DFT (r2SCAN) predicts that TiNbRu4IrAl3 in Amm2 (-0.75% biaxial strain in the (100) plane) has a largest Ti–ligand distance in the first coordination shell of 3.224 angstrom and a relative change in the (100) interplanar spacing of 0.624 %.
DFT-PBEsol predicts that GeSiTi2 in Pmmm (under 20 GPa pressure) has a largest Ti–ligand distance in the first coordination shell of 2.737 angstrom and a change in cell volume of -11.45 %.
DFT (r2SCAN) gives TaTi3Si4 in Pmmm (-0.8% biaxial strain in the (001) plane) a largest Ti–ligand distance in the first coordination shell of 2.912 angstrom and a relative change in the (001) interplanar spacing of 0.752 %.
DFT-PBE predicts that Si4TiZr in F222 (uniaxial [010] strain of -0.8%) has a largest Ti–ligand distance in the first coordination shell of 3.293 angstrom and a mean transverse strain ε_trans of 0.070 %.
DFT (r2SCAN) gives Ge4NbTi in F222 a largest Ti–ligand distance in the first coordination shell of 2.954 angstrom.
DFT-PBE predicts that HfO8Ti3 in Cm (-1.5% isotropic strain within the (001) plane) has a largest Ti–ligand distance in the first coordination shell of 1.983 angstrom and a relative change in the (001) interplanar spacing of 1.891 %.
DFT (r2SCAN) predicts that lanthanum dititanate in Cmc21 (+1% isotropic strain within the (001) plane) has a largest Ti–ligand distance in the first coordination shell of 2.221 angstrom.
DFT-PBEsol predicts that TaTi in Cmmm (uniaxial [100] strain of -1.6%) has a largest Ti–ligand distance in the first coordination shell of 2.806 angstrom and a mean transverse strain ε_trans of 0.676 %.
DFT-PBEsol predicts that Ti2W5 in Fmmm (uniaxial [100] strain of +2%) has a largest Ti–ligand distance in the first coordination shell of 2.747 angstrom and a mean transverse strain ε_trans of -0.587 %.
DFT-PBEsol gives HfN2Ti in C2/m (+3% isotropic strain within the (100) plane) a largest Ti–ligand distance in the first coordination shell of 2.298 angstrom and a relative change in the (100) interplanar spacing of -2.170 %.
DFT-PBEsol gives HfTiGe2 in Amm2 (+2% biaxial strain in the (001) plane) a largest Ti–ligand distance in the first coordination shell of 3.027 angstrom and a relative change in the (001) interplanar spacing of -2.556 %.
DFT (r2SCAN) predicts that GePt2SiTi2 in Pmn21 (uniaxial [010] strain of +0.5%) has a largest Ti–ligand distance in the first coordination shell of 3.430 angstrom and a mean transverse strain ε_trans of -0.144 %.